Computed values

* BeSnP2 (space group I-42d): MPB, on r2SCAN with the gap of HSE06 minimum pitch between two waveguides at 1550 nm 1133 nm
* magnesium cadmium sulfide (MgCd₃S₄) (space group Pmn2₁): MPB, on r2SCAN+rVV10 with the gap of HSE06 minimum pitch between two waveguides at 1550 nm 2030 nm
* Cu₂ZnSiSeS₃ (space group Cm): MPB, on r2SCAN with the gap of HSE06 minimum pitch between two waveguides at 1550 nm 1521 nm
* In2CS (space group I-42d): MPB, on r2SCAN with the gap of HSE06 minimum pitch between two waveguides at 1550 nm 1354 nm